Co substituting for Ni at the Σ9 (221)[1-10] symmetric tilt grain boundary in CsCl-type NiAl, 1.35 solute atoms per nm²
functional: r²SCAN + Landauer transport
remark: this method missed its lab check on pure metals' clean boundaries; a lower structure may exist; the solute hardly binds there; the solute's site lies off the boundary plane; what a magnetic solute adds depends strongly on the functional; the functionals differ on the solute's moment; may not be converged
spin-up channel area-specific resistance: 2.21 fΩ m²
spin-down areal resistance: 2.22 fΩ m²

fcc Cu Σ5 (210)[001] symmetric tilt grain boundary with Mo segregant, on Cu sites, solute coverage 3.5 atoms/nm²
functional: LDA + Landauer transport
remark: the same calculation in r2SCAN missed its lab check on pure metals' clean boundaries; what a magnetic solute adds depends strongly on the functional; the functionals differ on the solute's moment; may not be converged; its magnetic state is unsure
spin-up channel area-specific resistance: 1.53 fΩ m²
spin-down areal resistance: 1.53 fΩ m²